formula & symmetry & case & functional & result & measured \\
\hline
Mn2V4O13 & P-1 & - & r2SCAN+U & ΔH_f -2.22 eV atom⁻¹ & - \\
NaTa2BS2 & R-3m, #166 & nonmagnetic calculation & DFT-r2SCAN & cell volume per atom 15.9 Å³/atom & - \\
Si2SeS3 & F222 & - & r2SCANh & magnetic moment 0.00 μB per atom & - \\
K2Y2GeTe5 & R3m, #160 & - & r2SCAN+rVV10 & mass density 4.80 g/cm3; cohesive energy per atom 4.02 eV atom⁻¹ & - \\
ThTe & P6_3/mmc, #194 & - & DFT-r2SCAN & shear modulus 32 GPa; modulus of elasticity in tension 85 GPa & - \\
CaCuSc(CN2)3 & P6_3, #173 & - & r2SCANh & theoretical minimum direct band gap 2.92 eV; mass density 2.84 g/cm3 & - \\
V3Mn6AlSi2 & Immm, #71 & - & DFT-r2SCAN & mass density 5.86 g/cm3; formation energy ΔE_cp relative to the most competing phases 32 meV/atom; cohesive energy per atom 4.22 eV atom⁻¹; electronic density of states at the Fermi level N(E_F) 0.35 per eV per atom & - \\
Ba2PBr & P6_3/mmc, #194 & - & r2SCAN+rVV10 & ΔH_f -1.84 eV atom⁻¹ & - \\
CaNiCo3O8 & R-3m & - & r2SCAN+U & mass density 4.31 g/cm3; formation energy ΔE_cp relative to the most competing phases 62 meV/atom & - \\
RbTlSe2 & I-4m2, #119 & - & r2SCAN+rVV10 & mass density 5.90 g/cm3; formation energy ΔE_cp relative to the most competing phases 38 meV/atom; cohesive energy per atom 2.92 eV atom⁻¹ & - \\
V2H & P4/nmm, #129 & - & DFT-PBE & shear modulus 51 GPa; modulus of elasticity in tension 140 GPa & - \\
CsAg3HgTe3 & Cmme, #67 & - & DFT-HSE06 & theoretical minimum direct band gap 0.32 eV & - \\
Mn2Pt3(CN)6 & R-3 & - & DFT-PBEsol & mass density 6.36 g/cm3; electronic density of states at the Fermi level N(E_F) 0.09 per eV per atom & - \\
KCu4S3 & P4/mmm & - & r2SCAN+rVV10 & mass density 4.78 g/cm3; formation energy ΔE_cp relative to the most competing phases -1 meV/atom; cohesive energy per atom 3.86 eV atom⁻¹; electronic density of states at the Fermi level N(E_F) 0.41 per eV per atom & density 4.565 g/cm³ (tetragonal, X-ray density) \\
Sr(OH)Cl·H2O & Cm, #8 & - & DFT-r2SCAN & theoretical bandgap 5.40 eV & - \\
NaTaF4 & P2_1/c, #14 & - & r2SCAN+rVV10 & max. AM spin splitting 0.02 eV; average altermagnetic spin splitting 0.005 eV; energy of the lowest non-altermagnetic order relative to the lowest altermagnetic order -0.2 meV per magnetic atom & - \\
Cs4IrSbCl12 & P4/mmm, #123 & - & r2SCAN+rVV10 & ΔH_f -1.64 eV atom⁻¹ & - \\
CoHfGeTe2 & P4/nmm, #129 & - & DFT-r2SCAN & mass density 7.82 g/cm3; formation energy ΔE_cp relative to the most competing phases 184 meV/atom; cohesive energy per atom 4.36 eV atom⁻¹; electronic density of states at the Fermi level N(E_F) 0.39 per eV per atom & - \\
NaCuTe & P4/nmm, #129 & - & mBJ & theoretical TB-mBJ direct–fundamental bandgap difference ΔE_g 0.00 eV & - \\
CaTiO3 & P6_3/mmc, #194 & - & DFT-r2SCAN & mass density 3.77 g/cm3; formation energy ΔE_cp relative to the most competing phases 204 meV/atom; cohesive energy per atom 6.30 eV atom⁻¹ & CaTiO3 (orthorhombic phase II, Pnma): density 4.1 g/cm³ (298 K) \\
ordered Mg0.5Zn0.5Se & I-42d, #122 & - & DFT-HSE06 & theoretical bandgap 3.01 eV & - \\
AsTe & C2/m & - & vdW-DF-cx & magnetic moment 0.00 μB per atom & - \\
Ac2MgSiO6 & Cmc2_1, #36 & - & DFT-r2SCAN & ΔH_f -3.35 eV atom⁻¹ & - \\
ordered Cs0.75Li0.25Sn & Pmmn, #59 & - & DFT-PBE & theoretical minimum direct band gap 0.99 eV & - \\
Hg2OI & P2/m, #10 & - & DFT-r2SCAN & ε_elec from r2SCAN 5.98 & - \\
Nb2CS2 & R-3m, #166 & - & the RPA on formation and cohesion (on PBE's orbitals) & ACFDT-RPA formation energy -1.00 eV atom⁻¹; cohesive energy E_coh from ACFDT-RPA 6.21 eV atom⁻¹ & - \\
ordered Cs0.5K0.5AuS2 & P4/mbm, #127 & - & DFT-HSE06 & theoretical bandgap 2.08 eV & - \\
SrBCF & Cmce, #64 & - & DFT-r2SCAN & ΔH_f -1.80 eV atom⁻¹ & - \\
AgS2Cl6 & P-1, #2 & - & r2SCAN+rVV10 & magnetic moment 0.00 μB per atom & - \\
stannite Cu2MnSnS4 & - & - & DFT-HSE06 & E_g (HSE06) 1.34 eV & band gap 1.59 eV (stannite, direct) \\
NiAs-type MnSe & P6_3/mmc, #194 & - & DFT-PBE & mass density 5.80 g/cm3; formation energy ΔE_cp relative to the most competing phases 12 meV/atom; cohesive energy per atom 3.69 eV atom⁻¹ & MnSe (Fm-3m): density 5.45 g/cm³, cohesive energy 680 kJ/mol, or 3.52 eV per atom (heats of formation) \\
CaSiB3 & P4/mbm, #127 & - & DFT-r2SCAN & magnetic moment 0.00 μB per atom & - \\